Computed values

With PBEsol, we obtain for Cl6 Hf1 K1 Rb1 (F$\bar{4}$3m, #216) an E$_f$ of -2.21 eV per atom.
Calculations on a two-dimensional structure of ordered NiS$_{0.5}$Te$_{0.5}$ (R3m, #160) (number of layers: 1) with LDA (remark: doubtful: it includes the strain energy of another functional's geometry) yield an E$_f$ of -0.08 eV per atom.
Calculations on ordered YTa$_{0.5}$Nb$_{0.5}$O$_4$ (P1, #1) with r²SCAN+D3(BJ)-ATM yield an E$_f$ of -3.45 eV per atom.
Calculations on ordered As$_2$SSeBr$_{0.5}$Cl$_{1.5}$ (Pm, #6) with PBE+D3(BJ) yield an E$_f$ of -0.44 eV per atom.
Experimentally, Mg1 O3 Si1 (orthoenstatite, Pbca) has a formation enthalpy of -3.2052 eV/atom (298 K). Calculations on Mg1 O3 Si1 (C2/m, #12) with LDA (remark: doubtful: it includes the strain energy of another functional's geometry) yield an E$_f$ of -3.11 eV per atom.
With rev-vdW-DF2, we obtain for a sheet of orthorhombic SiP (Cmc21) (1 layer) an E$_f$ of -0.08 eV per atom.
Calculations on ordered In$_{0.625}$Ga$_{0.375}$Te (C2, #5) with PBEsol yield an E$_f$ of -0.24 eV per atom.
With PET-OMAD-S (machine-learned potential), we obtain for NiAs-type ZrTe an E$_f$ of -0.92 eV per atom.
With SevenNet-l3i5 (machine-learned potential), we obtain for ordered Sn$_{0.5}$Ge$_{0.5}$O$_2$ (P2$_1$/c, #14) an E$_f$ of -1.47 eV per atom.
Calculations on ordered Sc$_{0.25}$Al$_{0.75}$N (Pm$\bar{3}$m, #221) with r2SCAN yield an E$_f$ of -1.51 eV per atom.
With LDA, we obtain for a two-dimensional structure of La1 Te6 Y1 (Amm2, #38) (number of layers: 1) (remark: doubtful: it includes the strain energy of another functional's geometry) an E$_f$ of -1.00 eV per atom.
With vdW-DF-C09, we obtain for Al3 N1 P3 Y1 (Cm, #8) an E$_f$ of -0.93 eV per atom.
Calculations on Zr2SnGeO8 (I-42m) with revPBE yield an E$_f$ of -2.39 eV per atom.
With r2SCAN, we obtain for Mg3 S1 Se2 (P$\bar{3}$m1, #164) an E$_f$ of -1.52 eV per atom.
Calculations on ordered In$_{0.5}$Ga$_{0.5}$P$_{0.25}$As$_{0.75}$ (C2, #5) with revPBE (remark: doubtful: it includes the strain energy of another functional's geometry) yield an E$_f$ of -0.29 eV per atom.
With PBE, we obtain for ordered InP$_{0.5}$As$_{0.5}$ (Cm, #8) an E$_f$ of -0.25 eV per atom.
With PET-OMat-S (machine-learned potential), we obtain for Ta1 Ti1 (Cmmm, #65) an E$_f$ of 0.06 eV per atom.
Experimentally, AlP (cubic, F-43m) has a formation enthalpy of -164.4 kJ/mol, or -0.8519 eV/atom (298 K). With r2SCAN, we obtain for wurtzite AlP (P6$_3$mc, #186) (remark: doubtful: it includes the strain energy of another functional's geometry) an E$_f$ of -0.75 eV per atom.
Calculations on H4 K1 Na1 Pd1 (I$\bar{4}$m2, #119) with r2SCAN yield an E$_f$ of -0.31 eV per atom.
With PBEsol, we obtain for wurtzite-derived Zn$_3$MoN$_4$ an E$_f$ of -0.27 eV per atom.
Calculations on ordered AlP$_{0.5}$Sb$_{0.5}$ (Cm, #8) with MACE-MPA-0 (machine-learned potential) yield an E$_f$ of -0.35 eV per atom.
With SevenNet-l3i5+D3(BJ) (machine-learned potential), we obtain for HfZrSi2O8 (I-4m2) an E$_f$ of -3.21 eV per atom.
With MACE-MPA-0 (machine-learned potential), we obtain for ordered AlSb$_{0.75}$As$_{0.25}$ (P$\bar{4}$3m, #215) an E$_f$ of -0.22 eV per atom.
Calculations on Na2TaNbO6 (R3) with WC (remark: doubtful: it includes the strain energy of another functional's geometry) yield an E$_f$ of -2.70 eV per atom.